Calculations on the (101) Zn3IrCa surface (Pnma, No. 62) (slab: large) with RPBE yield an energy of chlorine adsorption with the revised Perdew–Burke–Ernzerhof (RPBE) functional of -2.48 eV, a ΔE_OH* (RPBE) of -1.63 eV and a Cl adsorption energy minus OH adsorption energy (RPBE) of -0.859 eV. With r²SCAN+rVV10, we obtain for ordered Ba1.5Ca0.5Ge (P2_1/m, No. 11) a shear elastic modulus of 16 GPa and a modulus of elasticity in tension of 41 GPa. With r²SCAN+rVV10, we obtain for Ga2Ni4La3 (C2/m, No. 12) a heat of formation of -0.48 eV atom⁻¹. With r²SCAN+rVV10, we obtain for Ag3RhMg4 (P4/mmm, No. 123) a degree of elongation of the equilibrium particle shape of 1, a Wulff shape flatness of 1.16, a fractional area of the dominant set of symmetry-equivalent faces on the Wulff polyhedron of 40 %, a mean surface energy of the equilibrium morphology of 1.292 J/m², a formation energy of a 5 nm nanoparticle of -0.103 eV atom⁻¹ and an equilibrium crystal shape (ECS) sphericity Ψ of 0.95. Calculations on SnCd2GeAs4 (I-4, No. 82) with r²SCAN+rVV10 yield a net spin moment of 0.00 μB per atom. With the study of adsorption in HSE06 (starting from r²SCAN's structures), we obtain for the (0001) ilmenite-type zinc metatitanate surface (R-3, No. 148) an energy of adsorption of OH from the Heyd–Scuseria–Ernzerhof (HSE06) functional of 2.38 eV. Calculations on a sulfur interstitial defect in Zr2Hf3N4 (C2/m, No. 12) with r²SCAN yield an Eb of one added S atom of 1.57 eV, a ΔV on adding one S atom of 12.3 Å3 and a Δμ_tot of the cell upon incorporation of a single S atom of 0.00 μB. Calculations on Pb4Ti3TeO13 (R3m) with HSE06 yield a computed energy gap of 2.40 eV. With r²SCAN, we obtain for the (110) Ga3BaLi2 surface (Cmcm, No. 63) (remark: on the Ba side of (110), N next to Ba and Li, H to Ga and Li) a dissociative chemisorption energy of NH3 with fragments on neighbouring sites at the r²SCAN level of -1.56 eV. Calculations on Al4Ca (I4/mmm, No. 139) with r²SCAN yield a theoretical density of 2.35 g/cm^3, a signed distance to the hull of all other phases (positive above) of 1 meV atom⁻¹, an atomization energy per atom of 3.52 eV atom⁻¹ and an electronic density of states at the Fermi level N(EF) of 0.29 per eV per atom. Experimentally, Al4Ca (phase not stated) has a density of 2.33 g/cm³ (X-ray density). With RPA, on RPBE's structures, we obtain for the (001) surface of Dy2Ru2Be (Immm) a ΔE_ads of CO at the RPA level of -1.36 eV. With r²SCAN+rVV10, we obtain for the (22-1) Hg3SeS2 surface (Cc, No. 9) a surface formation energy of 0.37 J/m². Calculations on the (10-10) ZnTi4C3 surface (P6_3/mmc, No. 194) with r²SCAN yield a work function φ of 3.57 eV. Calculations on CaAl2O4 (P21/c) with r²SCAN+rVV10 yield a theoretical density of 3.04 g/cm^3, a signed distance to the hull of all other phases (positive above) of 29 meV atom⁻¹ and an atomization energy per atom of 6.37 eV atom⁻¹. In the lab, it shows a density of 2.98 g/cm³ (printed as relative density). With TASK, we obtain for kesterite InZn2CuS4 a computed TASK band gap indirectness (E_dir − Eg) of 0.00 eV. With r²SCAN, we obtain for Ca5Al2Si3O14 (C2/c) a heat of formation of -3.26 eV atom⁻¹. Calculations on a hydrogen interstitial defect in YSi3 (I4/mmm, No. 139) with r²SCAN yield an Eb of one added H atom of -0.52 eV, a ΔV on adding one H atom of 5.9 Å3 and a Δμ_tot of the cell upon incorporation of a single H atom of 0.00 μB. With PBEsol, we obtain for Zn2Ag9Sr (I4_1/amd, No. 141) a net spin moment of 0.00 μB per atom. With r²SCAN, we obtain for RuInO4 (P2/c, No. 13) a computed Eg (direct) of 0.99 eV and a bandgap calculated with spin–orbit coupling (SOC) of 0.90 eV. With HSE06+D3, we obtain for MgSb2Te4 (R-3m, No. 166) a heat of formation of -0.37 eV atom⁻¹. With r²SCAN, we obtain for V2Ti3Ge3 (P6_3/mcm, No. 193) a theoretical density of 6.35 g/cm^3, a signed distance to the hull of all other phases (positive above) of -29 meV atom⁻¹, an atomization energy per atom of 5.06 eV atom⁻¹ and an electronic density of states at the Fermi level N(EF) of 0.43 per eV per atom. Calculations on Sc4C2S (R-3m, No. 166) with r²SCAN+rVV10 yield an average volume per atom of 16.3 Å³ per atom. Calculations on Ni4Co3 (I4/mmm, No. 139) with r²SCAN yield a net spin moment of 1.19 μB per atom. Calculations on the (201) surface of Ba3PdZn2 (C2/m) with r²SCAN yield a surface formation energy of 0.40 J/m².